Simulation summary

1. BaCaS₂O₈ in R3̄: DFT-PBEsol Debye temperature ΘD from the average sound velocity 368.9 K
2. Ga5NPAs3 in Cm: PET-OMat-S (machine-learned potential) Debye temperature ΘD from the average sound velocity 369.1 K
3. Ga₅B₃Sb₈ in R3m: DFT-PBEsol Debye temperature ΘD from the average sound velocity 296.0 K
4. Mg₃ZnSe₄ in Cmmm: DFT-PBEsol Debye temperature ΘD from the average sound velocity 350.2 K